{"formula": "a-SiO2 with an OH site density of 4.1 sites/nm²", "case": "reaction [C2H3O2]* + HfCp(OMe)3 → OMe* + [C2H3O2]Hf(C5H5)(OMe)2 (HfCp(OMe)3 = (cyclopentadienyl)trimethoxohafnium) at a full inhibitor layer of acetic acid (bound by AcOH + OH* → C2H3O2* + H2O; 3.4 per nm²), less one molecule per cell,, cell footprint 1.45 nm²", "xc": "HSE06-D3(BJ)//r2SCAN+rVV10", "remark": "not checked against measurements; one patch of a glass that a learned potential made; the slab has a lower form", "transition-state energy referenced to the reactants at infinite separation [eV]": 0.04, "transition-state energy relative to the adsorbed state [eV]": 1.08, "E(adsorbed products) − E(separated reactants) [eV]": -0.80, "reaction energy from the separated reactants to the separated products [eV]": -0.31}